Calculated properties

With DFT (r2SCAN), we obtain for In3GaP2Sb2 (C2) a CBM effective mass of 0.04 m₀. Calculations on the rubidium strontium thallium chloride RbSrTlCl6 (P312) with r²SCAN+D4 yield a CBM effective mass of 1.03 m₀. With DFT (r2SCAN), we obtain for KTlPdCl3Br (Pm) a CBM effective mass of 0.95 m₀. With DFT-PBEsol, we obtain for Cs2HgSiSe4 (I-4) a CBM effective mass of 0.34 m₀.